compound & symmetry & theory & remark & ħω_p of the lowest plasmon (most conductive polarisation or polarisation average) [eV] \\
\hline
ScN$_{6}$ & No. 176 & r2SCAN, for the best-conducting or the mean polarisation & above a zero of ε1 at 0.41 eV that is too damped to count & 3.60 \\